r2SCAN+rVV10 predicts that an isolated TiO₂(101) slab of 6 cation layers cleaved from bulk anatase (I41/amd) (2×1 cell, bare, 1 Hf_Ti per 39 Å² cell, dopants in the middle layers) (remark: not checked against measurements) has a site-averaged hafnium effective coordination number of 6.0, an average bond length d_avg at the Hf site of 2.039 Å, a mean QTAIM charge of Hf of 2.63 e and an average change in host bond vectors far from the dopant sites of 0.01 Å.